Ru$_2$Al$_3$ (I4/mmm, #139) was studied in DFT-PBE, where its cell volume per atom equals 14 A^3/atom.

VNbCo$_6$ (P4/mmm, #123) was studied in SevenNet-l3i5 (machine-learned potential), where its cell volume per atom equals 12 A^3/atom.